Al(111) (Fm-3m)/MgWO4(010) (P2/c) interface | r2SCAN+rVV10 (remark: this method failed a lab check: work of separation) | work of separation 0.539 J/m²
CaSnO3/AgNbO3 heterostructure, coherently strained to (001)-oriented KTaO3 | a dielectric-dependent hybrid + spin-orbit coupling | hole barrier from the first layer into the second -1.50 eV | calculated first layer's gap 4.83 eV | calculated second layer's gap 2.24 eV
ZrSe2(0001) (P-3m1) on Si(111) (Fd-3m) | r2SCAN+rVV10 with HSE06 band edges | valence offset (film less substrate) 0.278 eV | conduction offset (film less substrate) 0.00804 eV
1L-PtTeS/1L-PtTe2 | HSE06 with r2SCAN's spin-orbit shift (remark: unreliable, as it has next to no gap) | calculated lower sheet's gap 0.646 eV | calculated upper sheet's gap 1.23 eV
BaMg2Sb2(10-11) (P-3m1)/Ba3V2O8(01-12) (R-3m) interface | r2SCAN+rVV10 | work of separation 0.695 J/m² | shortest distance across 2.00 Å | interface dipole 0.942 eV
TaN(10-11) (P-6m2)/Si3N4(10-10) (P63/m) interface | r2SCAN+rVV10 (remark: this method failed a lab check: work of separation) | work of separation 4.50 J/m²
Nb3Ge(100) (Pm-3n)/BeO(10-10) (P63mc) interface | r2SCAN+rVV10 (remark: this method failed a lab check: work of separation) | work of separation 1.07 J/m²
Fm-3m Xe(111) on I41/a BaAu2O4(110) | r2SCAN+rVV10 with HSE06 band edges | valence offset (film less substrate) -1.91 eV | conduction offset (film less substrate) 2.06 eV
Ta3CN2 in P-62m | DFT (r2SCAN) | energy of formation -1.00 eV per atom
LaAlO3(10-14) (R-3c)/SiO2(10-10) (P3221) interface | r2SCAN+rVV10 | shortest distance across 1.60 Å
Cmcm ScGe(111) on P63/mmc BN(0001) | r2SCAN+rVV10 with HSE06 band edges (remark: this method failed a lab check: a barrier's change between two metals on one substrate) | electron barrier 2.71 eV | hole barrier 2.80 eV
NdOCl(001) (P4/nmm)/GaP(110) (F-43m) interface | r2SCAN+rVV10 | work of separation 0.184 J/m² | shortest distance across 3.45 Å | interface dipole -0.0176 eV
V6C5(0001) (P3112)/HfTe2(0001) (P-3m1) interface | r2SCAN+rVV10 | work of separation 0.700 J/m² | shortest distance across 2.08 Å | contact potential 0.529 eV
Ti3Hg3B4 in P-3m1 | DFT (r2SCAN) | bulk modulus 136 GPa
Pbcn Mo2C(010) on P42/mnm TiO2(101) | r2SCAN+rVV10 with HSE06 band edges (remark: this method failed a lab check: a barrier's change between two metals on one substrate) | electron barrier 0.730 eV | hole barrier 2.64 eV
interface between Pt(001) and HfO2(001) (baddeleyite type) | r2SCAN+rVV10 (remark: this method failed a lab check: a work of adhesion's change between two substrates) | work of separation 1.52 J/m² | work of adhesion (at most twice the metal's surface energy) 1.52 J/m² | contact angle 113 degrees
IrO2(100) (P42/mnm)/CaO(100) (Fm-3m) interface | r2SCAN+rVV10 | shortest distance across 2.39 Å | interface dipole 1.73 eV
NbN(10-11) (P-6m2)/Li2Se(111) (Fm-3m) interface, lattice match 4 | r2SCAN+rVV10 (remark: this method failed a lab check: work of separation) | work of separation 1.08 J/m²
MgSb2O6(100) (P42/mnm) contacted by Pd(111) (Fm-3m), lattice match 2 | r2SCAN+rVV10 with HSE06 band edges (remark: this method failed a lab check: a barrier's change between two metals on one substrate) | electron barrier 0.645 eV | hole barrier 2.63 eV
DyCu2Si2 in I4/mmm | DFT (r2SCAN) | density 7.42 g/cm³ | energy above competing phases -122 meV/atom | states at Fermi level 0.23 per eV per atom
NiSi(001) (Pnma)/CaF2(111) (Fm-3m) interface | r2SCAN+rVV10 (remark: this method failed a lab check: work of separation) | work of separation 0.480 J/m²
Pt(111) (Fm-3m)/RbBr(100) (Fm-3m) interface | r2SCAN+rVV10 | shortest distance across 2.71 Å | interface dipole 2.18 eV
HfFeSb in F-43m | DFT (r2SCAN) | volume 19.1 Å³ per atom
Xe(111) (Fm-3m) on CdSe(0001)A (P63mc) | r2SCAN+rVV10 with HSE06 band edges | valence offset (film less substrate) -2.41 eV | conduction offset (film less substrate) 3.10 eV